DFT results

When MnK2Br4 (space group I4/mmm) is calculated with MACE-MPA-0 (machine-learned potential) (remark: not the ground state), the compression modulus is 17 GPa. When LaCrC2 (space group Amm2) is calculated with PET-OMat-S (machine-learned potential), the compression modulus is 105 GPa.